| compound | space group | case | theory | average volume per atom [Å^3/atom] |
|---|---|---|---|---|
| Ba2SeS | P4/mmm | - | revPBE0 | 35.5 |
| Hg3CdSe2Te2 | Pmm2 | - | AM05 | 31.3 |
| TiHf2Ga | P4/mmm, #123 | - | r²SCAN | 18.6 |
| Ni3In2Se2 | R-3m, #166 | 8 GPa | GAM | 16.2 |
| In3Al3AsN4Sb | Cm, #8 | - | r²SCAN | 16.6 |
| In4AlSb5 | R3m, #160 | - | BLYP+D3 | 35.8 |
| SnPbTi2O6 | I4mm, #107 | - | r²SCAN | 13.3 |
| NiCo2SiGe | P-6m2, #187 | 6 GPa | r²SCAN | 11.7 |
| MgZn3Se3Te | P3m1, #156 | - | PET-OMAD-S (machine-learned potential) | 24.7 |
| Ba2MgIn3 | Cm, #8 | under biaxial strain of +0.75% in the (001) plane | PBEsol | 31.9 |
| Co2Ni2GeSi | P4mm, #99 | - | PBEsol | 11.3 |
| Ge2S3Se | Pm | - | rVV10 | 21.3 |